{"formula": "CeCoIrB2C", "sg": "F222, no. 22", "xc": "SG4", "density of states N(E) averaged over approximately E_F ± 0.4 eV [states/eV per atom]": 1.006, "ΔE_mix vs. I4/mmm CeIr2B2C and I4/mmm CeCo2B2C [meV atom⁻¹]": -23.01}
{"formula": "Hf2NbS3Te3", "sg": "P3m1, no. 156", "case": "neutral vacant Hf site (next to 6 S), 36-atom cell", "xc": "rVV10", "density of states N(E) averaged over approximately E_F ± 0.4 eV [states/eV per atom]": 0.612}
{"formula": "Fe4Pt3Ni", "sg": "P4/mmm, no. 123", "xc": "DFT-HSE06", "calculated band gap [eV]": 0.00}
{"formula": "CrFeCoGa", "sg": "F-43m, no. 216", "xc": "TASK", "density of states N(E) averaged over approximately E_F ± 0.2 eV [states/eV per atom]": 1.507, "average Fermi velocity [10⁵ m/s]": 1.334, "electron spin polarization in an energy window around E_F [%]": -26.36, "maximum site-projected spin moment [μB]": 2.611}
{"formula": "TiCu6Al6", "sg": "C2/m, no. 12", "xc": "vdW-DF-cx", "density of states N(E) averaged over approximately E_F ± 0.4 eV [states/eV per atom]": 0.323}
{"formula": "AlBN2", "sg": "Pc, no. 7", "case": "(010) facet, 5.6 Å film", "xc": "DFT (LDA)", "E_vac − E_VBM [eV]": 5.34}
{"formula": "SrAlVO5", "sg": "C2/c", "case": "neutral O vacancy (4-fold site), 32-atom cell", "xc": "DFT-HSE06", "calculated gap between the highest occupied and lowest unoccupied levels [eV]": 2.211, "net spin magnetisation per cell [μB]": 2, "maximum site-projected spin moment [μB]": 1.258}
{"formula": "Pt3Bi2Se2", "sg": "I2_13, no. 199", "case": "Pt-site Sn, 1 in 12", "xc": "r2SCAN+SOC", "density of states N(E) averaged over approximately E_F ± 0.4 eV [states/eV per atom]": 0.343}
{"formula": "Pb2SnSe3", "sg": "C2/m", "xc": "WC", "remark": "doubtful: it includes the strain energy of another functional's geometry", "enthalpy of formation [eV/atom]": -0.57}
{"formula": "SrSn4", "sg": "C2/c, no. 15", "case": "Sn-site Sb (11-fold site), 1 in 24", "xc": "DFT-r2SCAN", "density of states N(E) averaged over approximately E_F ± 0.4 eV [states/eV per atom]": 0.448}
{"formula": "Ca2AlGeP", "sg": "P21/m", "xc": "r2SCAN+SOC", "enthalpy of formation [eV/atom]": -0.90}
{"formula": "WIrRh2", "sg": "Amm2, no. 38", "case": "W-site Mo (site 2 of 2), 1 in 8", "xc": "DFT-PBEsol", "density of states N(E) averaged over approximately E_F ± 0.4 eV [states/eV per atom]": 0.673}
{"formula": "BeZn3S4", "sg": "I-42m, no. 121", "case": "Zn-site Hg (site 1 of 2), 1 in 15", "xc": "r2SCANh+SOC", "calculated largest gap near E_F [eV]": 3.657, "calculated gap between the highest occupied and lowest unoccupied levels [eV]": 3.657}
{"formula": "PtZnIn", "case": "(110)-oriented film, about 11 Å thick, with Al for the outermost In", "xc": "HISS", "density of states N(E) averaged over approximately E_F ± 0.2 eV [states/eV per atom]": 0.374}
{"formula": "Ta3MoIr8Co4", "sg": "Cm, no. 8", "xc": "MACE-MPA-0 (machine-learned potential)", "bulk elastic modulus [GPa]": 313}
{"formula": "Cs2Cu2SSe", "sg": "Amm2, no. 38", "case": "(010) facet, 5.4 Å film", "xc": "DFT-r2SCAN", "electron affinity χ [eV]": 0.53}
{"formula": "MgB2S4", "sg": "I4/m, no. 87", "case": "neutral vacant Mg site, 56-atom cell", "xc": "DFT-PBEsol", "remark": "doubtful", "net spin magnetisation per cell [μB]": 0.301, "maximum site-projected spin moment [μB]": 0.028}
{"formula": "La2YSb2", "sg": "P4/mbm", "xc": "DFT-r2SCAN", "density of states N(E) averaged over approximately E_F ± 0.4 eV [states/eV per atom]": 0.835}
{"formula": "SrAu2Cu", "sg": "R-3m, no. 166", "case": "(11-20) facet, 11.1 Å film", "xc": "DFT-r2SCAN", "⟨d_NN⟩ [Å]": 2.755, "separation of the film's two opposite outermost atomic planes [Å]": 8.889, "minimum nearest-neighbour distance [Å]": 2.591}
{"formula": "Ba2CaTeO6", "sg": "Fm-3m", "case": "(110) surface, 8.9 Å film", "xc": "DFT-PBEsol", "surface formation energy [J m-2]": 1.14}
{"formula": "RhAl6Ge2", "sg": "P-62m, no. 189", "case": "(10-10) facet, 17.5 Å film", "xc": "DFT-HSE06", "density of states N(E) averaged over approximately E_F ± 0.2 eV [states/eV per atom]": 0.187}
{"formula": "WMo3S2Se6", "sg": "Pm, no. 6", "case": "Mo-site Ta (site 2 of 3), 1 in 6", "xc": "mBEEF", "remark": "doubtful: the moment doesn't fit the electron count, so bands are partly filled on this k-mesh", "net spin magnetisation per cell [μB]": 0.648, "maximum site-projected spin moment [μB]": 0.136}
{"formula": "alpha-copper(II) orthovanadate", "sg": "P-1, no. 2", "case": "O-site C (site 2 of 4), 1 in 16", "xc": "DFT-r2SCAN", "lattice constant a [Å]": 5.306, "unit-cell edge length b [Å]": 5.321, "lattice parameter c [Å]": 6.758, "mean dopant–neighbour distance over the 3 closest atoms [Å]": 1.742, "change in average atomic volume [%]": 5.975}
{"formula": "UCu2P2", "sg": "P-3m1, no. 164", "case": "(11-20) facet, 3.8 Å film", "xc": "DFT-PBEsol", "maximum site-projected spin moment [μB]": 1.849}
{"formula": "LaZr2NbO8", "sg": "C2", "case": "neutral Zr vacancy (4-fold site), 24-atom cell, from the pure elements", "xc": "MACE-MPA-0+D3(BJ) (machine-learned potential)", "E_form [eV]": 14.46}
{"formula": "Au8Ga3Sn2", "sg": "C2/m", "case": "(100) surface, 6.7 Å film", "xc": "DFT-PBEsol", "surface formation energy [J m-2]": 0.73}
{"formula": "VGaO3", "sg": "P6_3/mmc, no. 194", "xc": "DFT-HSE06", "remark": "doubtful: it includes the strain energy of another functional's geometry", "enthalpy of formation [eV/atom]": -2.32}
{"formula": "TiTa2NbCo8", "sg": "Pmm2, no. 25", "case": "neutral vacant Co site (site 3 of 4), 24-atom cell, from the pure elements", "xc": "r2SCAN+rVV10", "remark": "doubtful: it includes the strain energy of another functional's geometry", "E_form [eV]": 2.33}
{"formula": "B2 GdCu", "case": "(110) facet, 14.6 Å film", "xc": "HSEsol", "net magnetic moment μ [μB/atom]": 3.73}
{"formula": "Ti4MoWSe2Te10", "sg": "Cm, no. 8", "xc": "DFT-HSE06", "calculated band gap [eV]": 0.00}
{"formula": "Ga7AlN6P2", "sg": "Pm", "case": "neutral O interstitial, 32-atom cell", "xc": "DFT-PBEsol", "calculated largest gap near E_F [eV]": 0.295, "calculated gap between the highest occupied and lowest unoccupied levels [eV]": 0.188}
{"formula": "Ca2Pd3Sb2", "sg": "C2/m, no. 12", "case": "(100) facet, 9.9 Å film", "xc": "optB88-vdW", "density of states N(E) averaged over approximately E_F ± 0.2 eV [states/eV per atom]": 0.509}